Computed values

CrSe (Cccm) | r2SCAN+rVV10, averaged at 300 K | mean hole mass: 1.26 mₑ